DFT results

Q: What does LDA (SIESTA, on a learned potential's structure, single-ζ) give for the Σ9(221) interface in a bicrystal of molybdenum?
A: The resistance-area product is 0.7461 fΩ m².

Q: What does r²SCAN (VASP, relaxed, arrangements: 3, test path: True) give for Te hopping along Si²⁺-O-Si³⁺ at a Si(110)/SiO2 interface, model C (across 28: Si-O-Si 144°) at +3.0% strain?
A: The reaction energy of the hop is 0.868 eV and the E<sub>m</sub> is 1.27 eV.

Task: estimate the r²SCAN (VASP) result for the O/Ni(1 ML)/Cu/Ni(111) system subjected to +7% strain.
Answer: O chemisorption energy at 1/4 ML -3.17 eV and perpendicular stretch frequency ν<sub>⊥</sub> of O adatoms at 1/4 ML 444 cm-1

Q: What does PET-MAD (a learned potential, unrelaxed) give for sample 14 of silicon contacted by amorphous Ti<sub>0.50</sub>Si<sub>0.50</sub> with the Si atom at site 2 of plane 2 (adjacent to 2 Ti and 3 Si) replaced by Se?
A: The segregation energy relative to the bulk is -0.698 eV.

Q: What does PET-MAD (a learned potential) give for the C-decorated Σ3(112) GB in Mo (interstitial position 2)?
A: The segregation energy per defect is -1.33 eV, the grain boundary energy (GBE) is -1.17 J m-2 and the excess volume per unit area is 0.456 Å.

Task: estimate the r²SCAN (VASP) result for O<sub>2</sub> on (111)-oriented rhodium with an oxygen adlayer of 1/4 monolayer.
Answer: dissociation barrier of O<sub>2</sub> 0.00 eV, energy change on dissociative chemisorption of O<sub>2</sub> -2.88 eV and work function of the surface without the incoming O<sub>2</sub> 5.70 eV

Q: What does PET-MAD (a learned potential) give for S hopping along Si⁴⁺-O-Si⁴⁺ in amorphous SiO2, model A (across 28: Si-O-Si 140°)?
A: The reaction energy of the hop is 0.136 eV and the E<sub>m</sub> is 0.69 eV.

Task: estimate the OrbMol (a learned potential, on PBE0 structures) result for the oxidative addition of the H<sub>3</sub>C–SiH<sub>3</sub> bond to CFI.
Answer: ΔE‡ for insertion 55.43 kJ mol⁻¹, ΔE<sub>r</sub> -267.23 kJ mol⁻¹ and triplet energy of the inserting species relative to its singlet 116.46 kJ mol⁻¹

Task: estimate the PET-MAD (a learned potential) result for a Σ9(114) grain boundary in W, second form, with Si in hole 1.
Answer: segregation energy per defect -1.91 eV and excess volume per unit area 0.575 Å

Q: What does PET-MAD (a learned potential) give for Si hopping along Si¹⁺-O-Si³⁺ at a Si(110)/SiO2 interface, model C (across 29: Si-O-Si 144°)?
A: The defect formation energy relative to the atom in c-Si is 2.88 eV and the reaction energy of the hop is 0.859 eV.

Q: What does LDA (Quantum ESPRESSO, on a learned potential's structure) give for a Σ9(221) grain boundary in Cu with C in hole 1 and C for its roomy atom and S for its tight atom?
A: The segregation energy per defect is -1.07 eV and the grain boundary energy (GBE) is -1.83 J m-2.

Q: What does OrbMol (a learned potential, on PBE0 structures) give for the molecule with the structural formula H<sub>2</sub>FSi-OSiH<sub>3</sub>?
A: The energy required to break the Si-O bond is 5.857 eV and the F-atom reaction energy is -0.750 eV.